Calculated properties

transition-state theory with Eckart tunneling on PBE0-D3(BJ)//ωB97X-D3(BJ) run on the gas-phase insertion SiH2I2 + SiHCl → SiH2ISiHClI (remark: the same calculation in ωB97M-V missed its lab check on rates; overstated, as the saddle lies below the reactants; may be far slower at low pressure) finished: log10 of the high-pressure-limit rate constant (cm³ molecule⁻¹ s⁻¹) at 100 °C = -9.7, log10 of the high-pressure-limit rate constant (cm³ molecule⁻¹ s⁻¹) at 200 °C = -10.5, log10 of the high-pressure-limit rate constant (cm³ molecule⁻¹ s⁻¹) at 300 °C = -11.1, log10 of the high-pressure-limit rate constant (cm³ molecule⁻¹ s⁻¹) at 400 °C = -11.6
transition-state theory with Eckart tunneling on ωB97M-V//ωB97X-D3(BJ) run on the gas-phase protolysis Ti(CH3)Cl3 + H2O2 → Ti(OOH)Cl3 + CH4 (remark: this method missed its lab check on rates) finished: log10 of the high-pressure-limit rate constant (cm³ molecule⁻¹ s⁻¹) at 100 °C = -20.3, log10 of the high-pressure-limit rate constant (cm³ molecule⁻¹ s⁻¹) at 200 °C = -19.2, log10 of the high-pressure-limit rate constant (cm³ molecule⁻¹ s⁻¹) at 300 °C = -18.5, log10 of the high-pressure-limit rate constant (cm³ molecule⁻¹ s⁻¹) at 400 °C = -17.9
transition-state theory with Eckart tunneling on PBE0-D3(BJ)//ωB97X-D3(BJ) run on gas-phase reaction Hf(CH3O)(MeCp)2(CH3) + SiH3OSiOSiH3 → Hf(Si(CH3)(OSiH3)2)(CH3O)(MeCp)2, second reactant: a molecular model of a twofold Si, which is a silylene; surface modeled: silica (remark: not checked against measurements; overstated, as the saddle lies below the reactants) finished: log10 of the high-pressure-limit rate constant (cm³ molecule⁻¹ s⁻¹) at 100 °C = -15.3, log10 of the high-pressure-limit rate constant (cm³ molecule⁻¹ s⁻¹) at 200 °C = -15.6, log10 of the high-pressure-limit rate constant (cm³ molecule⁻¹ s⁻¹) at 300 °C = -15.8, log10 of the high-pressure-limit rate constant (cm³ molecule⁻¹ s⁻¹) at 400 °C = -15.9
transition-state theory with Eckart tunneling on r2SCAN-D4//ωB97X-D3(BJ) run on homogeneous gas-phase silylation step Mo(CH2CHCH2)4 + Si2H6 → Mo(CH2CHCH2)3(SiH3) + SiH3CH2CHCH2 (remark: not checked against measurements; part of the path wasn't followed, so the barrier may be higher) finished: log10 of the high-pressure-limit rate constant (cm³ molecule⁻¹ s⁻¹) at 100 °C = -43.2, log10 of the high-pressure-limit rate constant (cm³ molecule⁻¹ s⁻¹) at 200 °C = -37.2, log10 of the high-pressure-limit rate constant (cm³ molecule⁻¹ s⁻¹) at 300 °C = -33.3, log10 of the high-pressure-limit rate constant (cm³ molecule⁻¹ s⁻¹) at 400 °C = -30.5